ordered ZnSe0.6Te0.4 in R3m / DFT-HSE06 / computed E_gap 1.4 eV
Ge8SSe7 in Cm, neutral Ge-on-Se antisite (site 3 of 5), 32-atom cell, from the pure elements / DFT (LDA) / E_form 2.0 eV
ZrTa2Ir2Ga2 in R-3m, (10-11) surface, 3.7 Å film / r²SCAN+SOC / workfunction 4.6 eV
vacancy-ordered double perovskite Rb2ZrCl6 / DFT-PBEsol / bulk modulus 13 GPa
Hf3Co3Ga in Cmcm, Sn substituting for Ga, substituted fraction x = 1/6 / DFT-r2SCAN / near-Fermi-level density of states (DOS, window half-width ≈ 0.4 eV) 0.753 states/eV per atom
InGa5Se5S in Cm, sheet, 1 layer / r²SCAN+D3(BJ)-ATM (remark: doubtful) / E_vac − E_CBM 3.6 eV
full-Heusler LiRhGa2, Ir substituting for Rh, substituted fraction x = 1/8 / r²SCAN+rVV10 / near-Fermi-level density of states (DOS, window half-width ≈ 0.4 eV) 0.356 states/eV per atom
Sr2AlNbO6 in Fm-3m, Ga substituting for Nb, 1 in 4 / DFT (LDA) (remark: doubtful: it includes the strain energy of another functional's geometry) / ΔE_sub 7.7 eV